## CuCoAs [P4/nmm]
r2SCAN results
unscreened plasma frequency: 4.16 eV
RMS Fermi velocity: 3.74 ×10⁵ m/s
bulk resistivity × electron mean free path: 11.6 ×10⁻¹⁶ Ω m²
min. plasma freq.: 3.42 eV
largest intraband plasma frequency: 4.48 eV
resistivity × MFP along the best axis: 10.1 ×10⁻¹⁶ Ω m²

## Sc3Co2In [P4/mmm]
r2SCAN results
unscreened plasma frequency: 3.86 eV
RMS Fermi velocity: 5.55 ×10⁵ m/s
bulk resistivity × electron mean free path: 19.7 ×10⁻¹⁶ Ω m²
min. plasma freq.: 2.86 eV
largest intraband plasma frequency: 4.27 eV
resistivity × MFP along the best axis: 15.6 ×10⁻¹⁶ Ω m²